[r²SCAN] TiSi2C3 [P3m1], neutral Si-on-C antisite (next to 4 Si), 54-atom cell, from the pure elements: formation energy E_f = 2.9 eV
[SCAN+rVV10] BeZn6S4Te3 [Cm], Be_i^0 center, relative to the pure elements, supercell of 28 atoms (remark: doubtful: it includes the strain energy of another functional's geometry): formation energy E_f = 2.5 eV
[N12] In2GaN3 [P-4m2], V_In^0 center (site 2 of 3), relative to the pure elements, supercell of 48 atoms (remark: doubtful: it includes the strain energy of another functional's geometry): formation energy E_f = 5.5 eV
[r2SCAN-L] AuAl7 [Fm-3m], V_Al^0 center (next to 10 Al and 2 Au), supercell of 64 atoms, under gold-rich conditions (remark: doubtful: it includes the strain energy of another functional's geometry): formation energy E_f = 0.3 eV
[mBEEF] Hf2TiGeO8 [Pmmm], V_O^0 center (next to 1 Hf and 2 Ti), relative to the pure elements, supercell of 36 atoms (remark: doubtful: it includes the strain energy of another functional's geometry): formation energy E_f = 5.7 eV
[PBEsol] Hf3PtS8, V_S^0 center (site 2 of 4) in a sheet, relative to the pure elements, supercell of 36 atoms: formation energy E_f = 2.6 eV
[MACE-MPA-0 (machine-learned potential)] LaPtNiAl [R3m], Ni_i^0 center, relative to the pure elements, supercell of 32 atoms: formation energy E_f = 0.5 eV
[LDA] Ga3P2As [Pmn21], neutral P interstitial, 24-atom cell, from the pure elements (remark: doubtful: it includes the strain energy of another functional's geometry): formation energy E_f = 3.0 eV
[MACE-MPA-0 (machine-learned potential)] LaSc2Ga2 [I4/mmm], V_Sc^0 center, relative to the pure elements, supercell of 25 atoms: formation energy E_f = 1.5 eV
[PBEsol] BaPdAgSb2 [P4/nmm], Sb_Ag^0 center, relative to the pure elements, supercell of 30 atoms: formation energy E_f = 0.9 eV
[SevenNet-0 (machine-learned potential)] YMnVSi2 [I-4m2], Mn_V^0 center, relative to the pure elements, supercell of 25 atoms: formation energy E_f = 0.0 eV
[r²SCAN] PtAu4 [I4/m], neutral Au-on-Pt antisite, 30-atom cell, Pt-rich: formation energy E_f = -0.2 eV